Q: What does RPBE+D3 give for the (0 1 0) face of orthorhombic GaAl2P2As (space group Imm2, No. 44) (d_slab = 7.9 Å)?
A: The ionization energy is 5.24 eV.

Q: What does DFT-LDA give for a sheet of SnSb2Te4 (space group R-3m) (1 layer)?
A: The ionization energy is 5.09 eV.

Q: What does DFT (r2SCAN) give for the (11-20) face of rhombohedral ordered Ga0.5Al1.5O3 (space group R-3, No. 148) (d_slab = 4.9 Å)?
A: The ionization energy is 7.66 eV.

Q: What does DFT (PBEsol) give for the (11-20) surface of CuAlTe2 (space group R-3m) (4.0 Å film)?
A: The ionization energy is 5.22 eV.

Task: estimate the LAK result for the (1 1 0) face of orthorhombic HfSiTe4 (space group Cmc2_1, No. 36) (d_slab = 11.4 Å).
Answer: ionization energy 4.82 eV

Task: estimate the DFT (PBEsol) result for the (11-20) face of trigonal GaAl2Sb3 (gallium aluminum antimonide) (space group P3m1, No. 156) (d_slab = 8.7 Å).
Answer: ionization energy 4.77 eV

Task: estimate the PBE+D4 result for the (1 1 0) face of rock salt rubidium hydride (d_slab = 4.2 Å).
Answer: ionization energy 3.20 eV

Q: What does PBE0@PBE give for a free-standing 2D crystal of alpha-tellurium(I) iodide (N = 2 layers)?
A: The ionization energy is 6.24 eV.